First-principles data

the gas-phase dissociative ionization e⁻ + Ge(OMe)2 → Ge(OMe)⁺ + OCH3 + 2 e⁻
functional: CCSD(T)//ωB97X-D3(BJ)
remark: not checked against measurements
E_th (thermochemical, 0 K): 10.50 eV

Sn_In with added H near the a-HfO2/a-In2O3 interface, 0.3 Å into the amorphous In2O3 from interface 1
functional: HSE06
remark: one site in one model; this method missed its lab check
119Sn isotropic hyperfine interaction at the main spin-bearing atom, charge state +1: -11494.7 MHz

HfO2 (monoclinic, (001) orientation) on SiO2 (amorphous), Hf atom (bonded to 5 O at 1.97 to 2.17 Å; 2.3 Å from the defect's centre; 1.2 Å into the monoclinic HfO2 from the interface) at an O vacancy (charge +2; 0.5 Å into the monoclinic HfO2 from the interface) in a stack
functional: PBEsol ΔSCF on HSE06 geometries
remark: atoms' shifts narrowly missed their lab check; one small model of the interface; atoms move off their sites; the frozen core made Hf's shifts 21% too large in test molecules
Hf 4f core-level shift relative to the mean binding energy inside the defect-free monoclinic HfO2: 1.18 eV
frozen-orbital (initial-state) contribution to the Hf 4f BE shift relative to the mean line of the defect-free monoclinic HfO2 interior: 1.06 eV
final-state component of the Hf 4f CLS vs. the mean line in the interior of pristine m-HfO2: 0.12 eV

single Ir atom on freestanding 1H-WSe2 monolayer with two adjacent Se column vacancies (four Se atoms missing), where it lands, in a periodic sheet of 77 atoms
functional: HSE06+rVV10 on r2SCAN+rVV10 geometries
ε_HOMO relative to E_vac on the atom's side: -5.35 eV
energy of the lowest unoccupied state referenced to the atom-side vacuum level: -4.33 eV

substitutional defect In_Te in an unsupported 2H-MoTe2 sheet one monolayer thick
functional: dielectric-dependent range-separated hybrid r2SCAN
most stable charge state for E_F at midgap: 0.00 e
largest stable q (signed): 1 e
most negative stable charge state: -1 e

niobium tetrabromide (C2/m, No. 12)
functional: r2SCAN+rVV10//rev-vdW-DF2
remark: not checked against measurements
ΔH_f (from solid Nb and Br₂ gas): -1.31 eV/atom

reactant complex of the gas-phase reaction Si(CH3)3(N(CH3)2) + Si(OH)(NH2)3 → Si(CH3)3(OSi(NH2)3) + HN(CH3)2, singlet; second reactant: a molecular model of a silanol on nitride; surface modeled: silicon nitride
functional: ωB97X-D3(BJ)
Si-N bond length (bond that breaks during the reaction): 1.76 Å
MBO of the Si–N bond that breaks in the reaction: 0.94
H-O bond length (bond that breaks during the reaction): 0.99 Å
MBO of the H–O bond that breaks in the reaction: 0.89
r_Si–O (bond formed during the reaction): 3.71 Å
Mayer bond order of the Si–O bond formed in the reaction: 0.00

bare W(110), reaction Si(nBu)(OH)3 → Si(nBu)(OH)2* + OH* (Si(nBu)(OH)3 = butyltrihydroxysilane), 1.13 nm² cell
functional: r2SCAN+rVV10
remark: this method missed its lab check on barriers; the adsorbed molecule has a nearly broken bond
ΔE‡ (from the adsorbed state): 0.19 eV

cubic zinc sulfide, V_{Zn}–V_{Zn} pair, in its lowest form at each charge
functional: DD-r2SCAN
remark: not checked against measurements
P_min (q = -2, E_F at VBM), lowest principal value of the elastic dipole tensor P_ij (P > 0 for expansion): -9.6 eV
intermediate principal value of the elastic dipole tensor (positive = expansive) for charge state -2, Fermi level at the VBM: -3.0 eV
largest principal value of the elastic dipole tensor in charge state -2 with the Fermi level at the VBM (positive for lattice expansion): -1.9 eV

InP (F-43m), slip by 1/6[11-2] on (111), in the glide set, beside an intrinsic fault, as in twinning
functional: LDA on r2SCAN geometries
remark: not checked against measurements
unstable SFE with respect to the perfect crystal, out-of-plane relaxation only: 1176 mJ/m²
generalised planar fault energy at full slip, measured from the fault-free crystal, with relaxation restricted to the normal direction: 23.7 mJ/m²

gaseous HfBr(NMe2), name: bromo(dimethylamido)hafnium
functional: ωB97M-V//ωB97X-D3(BJ)
Hf 5d character of the excess-electron orbital in the relaxed anion: 92 %
weight of the relaxed anion's excess-electron orbital outside the span of the occupied free-atom shells: 6 %
root-mean-square orbital radius r_rms of the excess electron (relaxed anion): 1.6 Å

gas-phase reaction Ge(dmamp)2 + NH3 → Ge(NH2)(dmamp) + Hdmamp, dmamp: 1-dimethylamino-2-methyl-2-propoxo
functional: ωB97M(2)//PBE0-D3(BJ)
remark: not checked against measurements; the barrier from the reactants' complex may be much higher
Δ‡H (one step, 298 K, from separated reactants): 96.4 kJ mol⁻¹

rhodium aluminide (Pm-3m, No. 221), Ga on Al's site at the antiphase boundary on (110), with a shift of 1/2[1-11], after sliding sideways from the ideal structure
functional: RPBE on r2SCAN geometries
remark: not checked against measurements
ΔE_seg (site adjacent to the fault plane, nearest position, negative = segregation favored): -0.218 eV

gaseous PHCl2
functional: PBE0-D3(BJ)
dipole moment of the molecule, μ: 1.16 D
orbital energy of the HOMO: -7.85 eV
calculated H-L gap: 6.46 eV
zero-point vibrational energy (ZPVE): 32.0 kJ mol⁻¹
standard molar entropy at 298 K: 290 J/(mol K)
harmonic frequency of the mode with the highest IR intensity: 516 cm-1

gas-phase dissociation WCp(CO) → WCp + CO
functional: r2SCAN-D4//ωB97X-D3(BJ)
remark: not checked against measurements; a ground state's spin is unsure; a structure keeps a stray imaginary mode
energy required to break the bond at T = 0 K: 2.70 eV

clean RuAl(110), surface Ru atom (bonded to H, 6 Al and 4 Ru, and to C of the adsorbate; level with the adsorbate-free surface's top heavy atom) beside reacted SiMe3(NHSiMe3) (split into C5H16NSi2 (on Ru) and CH3 (on Ru)), coverage 1.00 per nm²
functional: RPBE ΔSCF on r2SCAN+rVV10 geometries
remark: its lab check passed, but had no case like this; its calibration, in a metal, may not carry over; other products may be lower
Fermi-referenced Ru 3d5/2 XPS binding energy calibrated to a single measured peak: 278.84 eV

bare amorphous InGaZnO4, C atom (bonded to 2 H, C and Zn) of intact adsorbed ZnEt2, coverage 0.86 per nm²
functional: r2SCAN+rVV10
remark: one small patch, and a learned potential made the glass; at best metastable, as a reacted form is lower
d_C-H: 1.09 Å
d(C–C): 1.53 Å
d_C-Zn: 1.95 Å
height along the surface normal, measured from the adsorbate-free slab's topmost heavy atom: 1.0 Å

adsorbate-free Ru(0001), C atom (in C14H17Ru; bonded to H, 2 C and Ru, and to Ru of the surface; one of 2 alike) of the adsorbed product of the step Ru(EtCp)2 → C14H17Ru* + H* (Ru(EtCp)2 dissociates at a C-H bond of an ethyl's CH3), coverage 0.99 per nm²
functional: PBEsol ΔSCF on r2SCAN+rVV10 geometries
remark: its lab check passed, but had no case like this; the product may have lower forms
Fermi-referenced C 1s XPS binding energy calibrated to a single measured peak: 285.14 eV

S-doped Ta(110) (one substitutional S in the topmost layer), S relaxes off the site
functional: rev-vdW-DF2
z(S) − z(top atoms of clean surface): 0.65 Å
distance of S from the ideal lattice position: 1.33 Å
distance between S and the closest Ta atom: 2.48 Å
atoms-in-molecules (AIM) charge of sulfur: -1.10 e
largest shift in a host atom's position: 0.28 Å

amorphous In-Ga-Zn oxide (In:Ga:Zn = 1:3:2), O atom (bonded to 1 In, 1 Ga and 2 Zn; 2.01 Å from the defect) at interstitial H (charge +1; as a hydroxyl; nearest metals Zn at 2.4 Å, Zn at 2.5 Å, In at 2.6 Å, Ga at 2.6 Å and In at 2.7 Å)
functional: r2SCAN
remark: not checked against measurements; a learned potential made the glass; without the cell's charged background, about 0.2 eV higher per unit of positive charge; with the core hole its sign may differ
O 1s binding energy shift in the initial-state approximation, relative to the O mean in the pristine film: -0.43 eV
initial-state O 1s core-level binding energy shift relative to the same atom in the defect-free structure: 0.00 eV

ordered In0.125Al0.875N (Cm, No. 8), Si_{N} center, an ordered alloy, on the 2a site with 4 Al neighbours at a mean 1.94 Å, with chemical potentials relative to the elements of -2.71 eV for Si and -0.2 eV for N
functional: r2SCAN with HSE06 band edges
remark: not checked against measurements
formation energy at the VBM for charge state +2: 6.66 eV
formation energy at the VBM for charge state +1: 7.91 eV
formation energy at the VBM for charge state 0: 9.98 eV
formation energy at the VBM for charge state -1: 12.76 eV
defect formation energy E^f for a mid-gap Fermi level: 9.98 eV

Pca2₁ Hf0.5Zr0.5O2 with 18.8% Sn on the cation sites, stress-free, one quasi-random Hf13Zr13Sn6O64 cell, single domain, axis 1 the long one and 3 along the polarization as counted from fluorite
functional: r2SCAN+rVV10
remark: not checked against measurements
elastic modulus C44: 88 GPa
elastic modulus C55: 68 GPa
elastic modulus C66: 120 GPa

adsorbed SiFI on Si-terminated TaSi2(10-12)
functional: optB88-vdW//rev-vdW-DF2
remark: the same calculation in rev-vdW-DF2 missed its lab check
formation energy ΔE_f with respect to gaseous HF, SiH4, HI and H2: -2.50 eV

non-crystalline SiO2 with 4.1 surface OH groups per square nanometer, reaction [C4H10O2Si]H* + MoCl5 → [C4H10O2Si]MoCl4* + HCl at a full inhibitor layer of butyltrihydroxysilane (bound by Si(nBu)(OH)3 + H* → SiC4H11O2* + H2O; 2.8 per nm²), 1.45 nm² cell
functional: rev-vdW-DF2//r2SCAN+rVV10
remark: not checked against measurements; one patch of a glass that a learned potential made; the slab has a lower form
ΔE, separated reactants → adsorbed products: -0.38 eV